First-principles data

Task: estimate the r2SCAN+rVV10 result for the reaction WF6 → WF5* + F* (dissociative adsorption) on bare α-quartz SiO2(0001), closed by siloxane bridges (1.44 nm² cell) (remark: charges from the smooth valence density).
Answer: TS Bader charge summed over the atoms from the gas -0.30 e